First-principles data

rev-vdW-DF2//r2SCAN+rVV10 gives the removal of one surface atom as GaCl3(g) on rearranged form of bare β-Ga2O3(010), after replacing 7.3 O per nm² by 2 Cl each (1.37 nm² cell) (remark: not checked against measurements; a rebuilt layer, which a real surface needn't reach; an upper bound) a removal energy of the most easily removed site found, with surface species providing any ligands of 0.93 eV.
HSE06//r2SCAN+rVV10 predicts that the removal of one surface atom as CF2(g) on diamond(100)(2×1) + 23.7 F/nm², adsorbed on the bare symmetric-dimer surface (1.01 nm^2 surface supercell) (remark: not checked against measurements; a rebuilt layer, which a real surface needn't reach; an upper bound; r2SCAN+rVV10's magnetism here may be an artefact) has a removal energy of the most easily removed site found, with surface species providing any ligands of 2.51 eV.
rev-vdW-DF2//r2SCAN+rVV10 predicts that the removal of one surface atom as AlCl3(g) on α-Al2O3(0001) following HCl adsorption on the bare surface to θ = 7.3 nm⁻² (1.37 nm^2 surface supercell) (remark: not checked against measurements; a rebuilt layer, which a real surface needn't reach; an upper bound) has a removal energy of the most easily removed site found, with surface species providing any ligands of 1.06 eV.
r2SCAN+rVV10 gives the removal of one surface atom as TiBr3(g) on initially bare TiN(100), after adsorbing 11.2 Br per nm² (0.71 nm² cell) (remark: not checked against measurements; a rebuilt layer, which a real surface needn't reach; an upper bound) a removal energy of the most easily removed site found, with surface species providing any ligands of 1.82 eV.
rev-vdW-DF2//r2SCAN+rVV10 predicts that the removal of one surface atom as AlCl3(g) on Cl-adsorbed Al(111) (θ = 3.6 Cl/nm², initially adsorbate-free surface) (0.83 nm^2 surface supercell) (remark: not checked against measurements; a rebuilt layer, which a real surface needn't reach; an upper bound) has a removal energy of the most easily removed site found, with surface species providing any ligands of 1.20 eV.
RPBE//r2SCAN+rVV10 gives the removal of one surface atom as SiCl4(g) on Si(100)-p(2×2) + 5.1 Cl/nm², adsorbed on the bare buckled-dimer surface (1.18 nm^2 surface supercell) (remark: not checked against measurements; an upper bound) a removal energy of the most easily removed site found, with surface species providing any ligands of 4.38 eV.
r2SCAN+rVV10 gives the removal of one surface atom as Ni(g) on (010) face of orthorhombic NiSi (Pnma, b shortest), initially bare, with hydrogen adsorbed at an areal density of 21.3 atoms nm⁻² (1.13 nm^2 surface supercell) (remark: not checked against measurements; a rebuilt layer, which a real surface needn't reach; an upper bound; the starting surface has a lower form) a removal energy of the most easily removed site found, with surface species providing any ligands of 5.83 eV.
rev-vdW-DF2//r2SCAN+rVV10 gives the removal of one surface atom as Cu(g) on Br-adsorbed Cu(110) (θ = 1.4 Br/nm², initially adsorbate-free surface) (0.72 nm^2 surface supercell) (remark: not checked against measurements; an upper bound) a removal energy of the most easily removed site found, with surface species providing any ligands of 3.85 eV.
RPBE//r2SCAN+rVV10 predicts that the removal of one surface atom as Ir(g) on S-adsorbed Ir(111) (θ = 3.9 S/nm², initially adsorbate-free surface) (0.76 nm^2 surface supercell) (remark: not checked against measurements; an upper bound) has a removal energy of the most easily removed site found, with surface species providing any ligands of 8.03 eV.
rev-vdW-DF2//r2SCAN+rVV10 predicts that the removal of one surface atom as H2O(g) on originally adsorbate-free amorphous InGaZnO4 following an uptake of 6.0 HBr per nm² (1.16 nm^2 surface supercell) (remark: not checked against measurements; a rebuilt layer, which a real surface needn't reach; an upper bound; one patch of a glass that a learned potential made) has a removal energy of the most easily removed site found, with surface species providing any ligands of 1.45 eV.
rev-vdW-DF2//r2SCAN+rVV10 gives the removal of one surface atom as Ni(g) on Cl-covered NiAl(110) at a coverage of 13.0 Cl atoms/nm², starting from the clean surface (0.92 nm^2 surface supercell) (remark: not checked against measurements; a rebuilt layer, which a real surface needn't reach; an upper bound; r2SCAN+rVV10's magnetism here may be an artefact) a removal energy of the most easily removed site found, with surface species providing any ligands of 5.18 eV.
RPBE//r2SCAN+rVV10 gives the removal of one surface atom as PtBr2(g) on initially bare Pt(111), after adsorbing 11.2 Br per nm² (0.80 nm² cell) (remark: not checked against measurements; a rebuilt layer, which a real surface needn't reach; an upper bound; r2SCAN+rVV10's magnetism here may be an artefact) a removal energy of the most easily removed site found, with surface species providing any ligands of 1.48 eV.
rev-vdW-DF2//r2SCAN+rVV10 gives the removal of one surface atom as Rh(g) on initially bare Rh(100), after adsorbing 27.9 O per nm² (1.15 nm² cell) (remark: not checked against measurements; a rebuilt layer, which a real surface needn't reach; an upper bound; its electronic state is in doubt) a removal energy of the most easily removed site found, with surface species providing any ligands of 7.19 eV.
RPBE//r2SCAN+rVV10 predicts that the removal of one surface atom as GeH(g) on H/Si0.5Ge0.5(100)-(2×1) (one H per dimer atom) + 13.1 O(ads) per nm² (1.23 nm^2 surface supercell) (remark: not checked against measurements; a rebuilt layer, which a real surface needn't reach; an upper bound; one random arrangement of the alloy) has a removal energy of the most easily removed site found, with surface species providing any ligands of 2.76 eV.
rev-vdW-DF2//r2SCAN+rVV10 gives the removal of one surface atom as ZnF2(g) on fluorinated wurtzite ZnO(0001) surface with an initial bridging F coverage of 5.6 nm⁻² and 2.8 O atoms per nm² each replaced by 2 F atoms (1.08 nm^2 surface supercell) (remark: not checked against measurements; a rebuilt layer, which a real surface needn't reach; an upper bound; the polar slab has an unscreened field) a removal energy of the most easily removed site found, with surface species providing any ligands of 3.28 eV.
rev-vdW-DF2//r2SCAN+rVV10 predicts that the removal of one surface atom as H2O(g) on fluorinated monoclinic ZrO2(001) with 7.5 bridging fluorine atoms per nm², after adsorbing 1.9 HF molecules per nm² (1.07 nm^2 surface supercell) (remark: not checked against measurements; an upper bound) has a removal energy of the most easily removed site found, with surface species providing any ligands of 1.56 eV.
RPBE//r2SCAN+rVV10 gives the removal of one surface atom as SnF4(g) on fluorinated (110) surface of rutile SnO2, with initial terminal and bridging F coverages of 4.7 and 4.7 nm⁻², respectively, after substituting 2 F for each of 4.7 O per nm² (1.29 nm^2 surface supercell) (remark: not checked against measurements; a rebuilt layer, which a real surface needn't reach; an upper bound; sensitive to the slab's thickness) a removal energy of the most easily removed site found, with surface species providing any ligands of -0.21 eV.
r2SCAN+rVV10 gives the removal of one surface atom as H2O(g) on hydroxylated MgO(111) with 13.1 bridging OH/nm², plus 8.7 adsorbed HF/nm² (0.92 nm^2 surface supercell) (remark: not checked against measurements; a rebuilt layer, which a real surface needn't reach; an upper bound) a removal energy of the most easily removed site found, with surface species providing any ligands of 1.00 eV.
r2SCAN+rVV10 gives the removal of one surface atom as AlO(g) on initially bare RuAl(110), after adsorbing 1.0 O per nm² (1.00 nm² cell) (remark: not checked against measurements; an upper bound; r2SCAN+rVV10's magnetism here may be an artefact) a removal energy of the most easily removed site found, with surface species providing any ligands of 7.47 eV.
RPBE//r2SCAN+rVV10 predicts that the removal of one surface atom as InCl(g) on surface formed by adsorbing HCl on bare InP(110) at an areal density of 2.0 nm⁻² (1.47 nm^2 surface supercell) (remark: not checked against measurements; an upper bound) has a removal energy of the most easily removed site found, with surface species providing any ligands of 1.62 eV.
RPBE//r2SCAN+rVV10 predicts that the removal of one surface atom as GeBr(g) on Ge(100)-p(2×2) + 6.3 Br/nm², adsorbed on the bare buckled-dimer surface (1.28 nm^2 surface supercell) (remark: not checked against measurements; an upper bound) has a removal energy of the most easily removed site found, with surface species providing any ligands of 3.21 eV.
RPBE//r2SCAN+rVV10 gives the removal of one surface atom as SH(g) on single-layer MoS2 with 2.9 adsorbed H atoms per nm² (1.40 nm^2 surface supercell) (remark: not checked against measurements; an upper bound) a removal energy of the most easily removed site found, with surface species providing any ligands of -1.13 eV.
RPBE//r2SCAN+rVV10 predicts that the removal of one surface atom as AuBr3(g) on Br-adsorbed Au(100) (θ = 5.9 Br/nm², initially adsorbate-free surface) (1.34 nm^2 surface supercell) (remark: not checked against measurements; an upper bound) has a removal energy of the most easily removed site found, with surface species providing any ligands of 1.93 eV.
r2SCAN+rVV10 predicts that the removal of one surface atom as Ru(g) on O-adsorbed Ru(10-10) (θ = 8.7 O/nm², initially adsorbate-free surface) (0.92 nm^2 surface supercell) (remark: not checked against measurements; an upper bound; r2SCAN+rVV10's magnetism here may be an artefact) has a removal energy of the most easily removed site found, with surface species providing any ligands of 8.01 eV.